GGA-PBEsol run on Rh3NiAl4 intermetallic (P4/mmm) finished: lowest zone-centre optic mode frequency (negative when imaginary) = 98.11 cm⁻¹, phonon-limited basal-plane resistivity at 300 K = 8.626 uOhm cm, c-axis resistivity due to electron-phonon scattering at 300 K = 11.93 uOhm cm, electron-phonon coupling strength λ = 0.277, electron mean free path at 300 K = 25.77 nm